DFT results

Calculations on a neutral Ba-site vacancy (V_Ba) in ordered Ba₀.₅Sr₀.₅MgSi (P4mm) (cell size N_atoms = 24) with DFT (PBEsol) yield a D(E) averaged from about 0.4 eV below to about 0.4 eV above E_F of 0.397 states/eV per atom.